Calculated properties

Crystal	Symmetry	System	Theory	Result	measured
MnSbF₈	No. 4	-	r²SCAN+U+rVV10	mean atomic volume 12 Å³ per atom	-
MnOBr	No. 148	-	PBE	largest local moment 3.07 μB; volume magnetization μ0M 0.00 T; energy advantage of parallel spin alignment over the best alternative arrangement -81.6 meV per magnetic atom	-
Np₂Se₅	No. 137	-	r²SCAN+rVV10	E_form -1.4 eV per atom	-
HfSiS	No. 129	-	r2SCAN	G-modulus 99 GPa; tensile modulus 240 GPa	-
KNaTa₂O₆	No. 146	-	r2SCAN	E_form -2.9 eV per atom	-
NaCoS2	R-3m	-	DD-r²SCANH	difference between the lowest direct and fundamental band gaps (E_dir − Eg) in DD-r2SCANH 0.46 eV	-
manganese thiochromite	No. 12	-	r2SCAN	calculated density 3.91 g/cm^3; signed distance to the hull of all other phases (positive above) 30 meV per atom; cohesive energy of the solid 4.22 eV per atom	-
LuCu₂	No. 74	-	PBE	mean atomic volume 17 Å³ per atom	-
Mn2GeO5	C2/c	-	r2SCAN	mean atomic volume 12 Å³ per atom	-
U₂IrC₂	No. 139	-	r2SCAN	calculated density 15.04 g/cm^3; signed distance to the hull of all other phases (positive above) -32 meV per atom; cohesive energy of the solid 7.12 eV per atom; density of states at the Fermi energy 0.67 per eV per atom	-
Cr2F5	P-1	element: Cr	r²SCAN+U+V	mean r2SCAN linear-response U 5.37 eV; average intersite interaction V with the ligands from r2SCAN linear-response theory 1.11 eV	-
zinc telluride	No. 223	-	HSE06	calculated Eg 2.1 eV	ZnTe (sphalerite, F-43m): band gap 2.2 eV
KCaGeS3	Cm	-	r2SCAN	calculated Eg 2.9 eV	-
RbGeSi₂As₃	No. 36	-	r2SCAN	calculated density 3.87 g/cm^3; cohesive energy of the solid 3.51 eV per atom	-
ReAlSi	No. 129	-	HSE06	calculated minimum direct energy gap 1.65 eV	-
BaNi₂F₆	No. 225	-	r²SCAN+U fit to orders, Monte Carlo	antiferromagnetic ordering temperature T_N by total-energy mapping 199 K	-